outward migration of O at the C54-phase TiSi2(131) surface with mixed Si/Ti termination, axes a < b < c, the most weakly bound atom of an adsorbed layer of 9.5 O atoms/nm² (7 per cell), with the others left on the surface, from its most stable site up to 2.15 Å deep to that on the surface | BEEF-vdW on rescaled rev-vdW-DF2 geometries (remark: not checked against measurements) | overall barrier (without zero-point energy) 0.59 eV